First-principles data

A complex of a substitutional Mg impurity at the Si site and a substitutional O impurity at the C site in 4H-silicon carbide (4H polytype, charge +1, spin 1/2, on the hexagonal site of C and the quasi-cubic site of Si, about C1 symmetry, nucleus: Si with 4 C at 1.85 to 1.89 Å, 1.85 Å from the atom with the most spin, the higher in isotropic coupling's size of 2 such) was studied in PBEsol on HSE06 geometries (remark: the isotropic part lacks core polarization), where its isotropic ²⁹Si hyperfine parameter A_iso equals 15.3 MHz and its ²⁹Si anisotropic HFCC A_aniso (A∥ = A_iso + 2A_aniso) equals -0.72 MHz. A complex of S at a substitutional site and Te at a substitutional site in diamond cubic silicon (charge +1, spin 1/2, about Cs symmetry, nucleus: Si with 1 S at 2.29 Å and 3 Si at 2.33 to 2.36 Å, 3.97 Å from the atom with the most spin) was studied in PBEsol on HSE06 geometries (remark: probably depends on the cell's size; sensitive to the k-mesh; the isotropic part lacks core polarization), where its isotropic ²⁹Si hyperfine parameter A_iso equals -12.1 MHz and its ²⁹Si anisotropic HFCC A_aniso (A∥ = A_iso + 2A_aniso) equals -6.00 MHz. Mg on Si's site next to Sn on Si's site in alpha-quartz SiO2 in P3221 (charge -1, spin 1/2, about C1 symmetry, nucleus: Si with 4 O at 1.60 to 1.62 Å, 4.62 Å from the atom with the most spin) was studied in PBEsol on HSE06 geometries (remark: HSE06, which gave the structure, may spread the hole too far; the isotropic part lacks core polarization), where its isotropic ²⁹Si hyperfine parameter A_iso equals 1.06 MHz and its ²⁹Si anisotropic HFCC A_aniso (A∥ = A_iso + 2A_aniso) equals -0.07 MHz. Within HSE06, a substitutional Ni impurity at the Si site in sinoite (disilicon dinitride oxide) (charge -1, spin 3/2, about C1 symmetry, nucleus: Si with 1 O at 1.59 Å and 3 N at 1.73 to 1.74 Å, 3.15 Å from the atom with the most spin) (remark: the isotropic part lacks core polarization) is found to have an isotropic ²⁹Si hyperfine parameter A_iso of -4.70 MHz and a ²⁹Si anisotropic HFCC A_aniso (A∥ = A_iso + 2A_aniso) of -1.01 MHz. Ir in an interstitial position in beta-silicon nitride in No. 176 (charge -2, spin 1/2, about C3h symmetry, nucleus: Si with 4 N at 1.71 to 1.74 Å, 3.98 Å from the atom with the most spin, mean of 6 alike) was studied in PBEsol on HSE06 geometries (remark: this charge is never the stable one; the isotropic part lacks core polarization), where its isotropic ²⁹Si hyperfine parameter A_iso equals 0.94 MHz and its ²⁹Si anisotropic HFCC A_aniso (A∥ = A_iso + 2A_aniso) equals -0.36 MHz. Within r2SCAN on HSE06 geometries, a complex of a substitutional P impurity at the Ge site and O in an interstitial position in zinc-blende SiGe (an ordered alloy, charge 0, spin 1/2, about Cs symmetry, nucleus: Si with 1 P at 2.31 Å and 3 Ge at 2.39 to 2.41 Å, 2.31 Å from the atom with the most spin) (remark: this charge is never the stable one; probably depends on the cell's size; sensitive to the k-mesh; the isotropic part lacks core polarization) is found to have an isotropic ²⁹Si hyperfine parameter A_iso of -33.1 MHz and a ²⁹Si anisotropic HFCC A_aniso (A∥ = A_iso + 2A_aniso) of -3.67 MHz. A substitutional Fe impurity at the Hf site in zircon-type hafnium silicate (charge -2, spin 2, about D2d symmetry, nucleus: Si with 4 O at 1.60 to 1.64 Å, 2.99 Å from the atom with the most spin, mean of 2 alike) was studied in DD-PBE0 on HSE06 geometries (remark: the isotropic part lacks core polarization), where its isotropic ²⁹Si hyperfine parameter A_iso equals 0.30 MHz and its ²⁹Si anisotropic HFCC A_aniso (A∥ = A_iso + 2A_aniso) equals -0.56 MHz.